Computed values

Formula, Theory, Specific resistance AR [fΩ m²]
"a (10-15) grain boundary in Ru, second form", "r2SCAN (CP2K, on a learned potential's structure, mesh ang: 28, transmission mesh ang: 130)", 0.636
Σ13(510) grain boundary in Mo with O at interstitial sites 1 and 3, "r2SCAN (CP2K, on a learned potential's structure, mesh ang: 28, transmission mesh ang: 130)", 1.403